aluminum nitride, Zr–S complex (Zr(Al)–S(N)), charge 0, spin 1, about C3v symmetry, nucleus: Al with 4 N at 1.83 to 1.91 Å, 3.2 Å from the atom with the most spin, mean of 6 alike / HSE06 (remark: the isotropic part lacks core polarization) / isotropic hyperfine parameter a for ²⁷Al: 3.32 MHz / b(²⁷Al) = (A∥ − A_iso)/2: -0.54 MHz